Simulation summary

D019 Co3Pt | r²SCAN, with a core hole | mean Pt 4f7/2 core-level binding energy from core-hole calculations: 71.73 eV | range of Pt 4f7/2 core-level binding energies across sites: 0.00 eV